First-principles data

DFT-r2SCAN gives Hf substituting for Y (14-fold site) in Y3ZrRh4 [P4/mmm] (1 in 12) a lattice parameter along the a axis of 3.353 angstrom, a unit-cell parameter c of 13.71 angstrom, an average distance from the dopant site to its 14 nearest neighbors of 3.072 angstrom and a relative change in volume per atom of -0.815 %. vdW-DF3-opt1 predicts that the (11-20) surface of CsZnAs [P-6m2] (10.6 Å film) has an EA of 2.51 eV. DFT-r2SCAN gives the (100) surface plane of tetragonal Hg2SnSiAs4 [#82] (6.0 Å film) a mean nearest-neighbour distance of 2.509 angstrom, a distance between the top and bottom atomic planes of the slab of 5.987 angstrom and a minimum interatomic distance of 2.388 angstrom. PET-OMat-S (machine-learned potential) predicts that a Sn atom occupying an Al lattice site (site 1 of 2) in tetragonal ordered In0.25Al0.75P [#115] (1 in 12) has a ΔE_sub of 1.45 eV. r²SCAN+SOC predicts that Sn substituting for Al in Y3CuAl3Si2 [P31m] (1 in 9) has a DOS near E_F (about ±0.4 eV) of 0.363 states/eV per atom. LAK predicts that cubic La4Po3Te [#221] (remark: doubtful: it includes the strain energy of another functional's geometry) has an enthalpy of mixing ΔH_mix from the Fm-3m end members LaPo and LaTe of 6.023 meV/atom. DD-r²SCANH predicts that a Se atom occupying a Ge lattice site in chalcopyrite zinc germanium phosphide (6.25% Se) has a calculated maximum gap around the Fermi energy of 1.206 eV and a calculated E_gap (HOMO-LUMO) of 1.206 eV. As measured, undoped ZnGeP2 (I-42d) has a band gap of 2.2 eV. DFT-r2SCAN predicts that a neutral Ti vacancy (3-fold site) in hexagonal Ti3InN2 [#194] (48-atom cell) has an average outward displacement of the defect's nearest neighbors of 0.059 angstrom and a greatest distance moved by any host atom of 0.095 angstrom.